DFT results

## beta-silicon nitride, P(N) defect, charge +1, spin 1/2, on the N site with 3 Si at a mean 1.73 Å, about C3h symmetry, nucleus: N with 3 Si at 1.76 Å, 2.78 Å from the atom with the most spin, mean of 2 alike
HSE results
remark: this charge is never the stable one
isotropic hyperfine parameter A_iso of ¹⁴N: 17.3 MHz
¹⁴N dipolar HFCC A_dip (A∥ = A_iso + 2A_dip): 6.13 MHz
¹⁴N quadrupole coupling constant e²qQ/h: -1.68 MHz
η: 0.00
integrated spin magnetization in the atom's Voronoi volume: 0.116 electrons
s-orbital spin population in the atom's PAW sphere: 0.007 electrons

## cubic Rh (rhodium metal) [Fm-3m, #225], Rh-site Ni impurity at the edge dislocation (b = 1/2⟨110⟩), Burgers vector 1/2⟨110⟩, line along ⟨112⟩, glide plane (111), one defect per 9.3 Å of line
RPBE on PBEsol geometries results
remark: the same calculation in r2SCAN missed its lab check in other metals
Eb to the dislocation, positive if attractive: 0.32 eV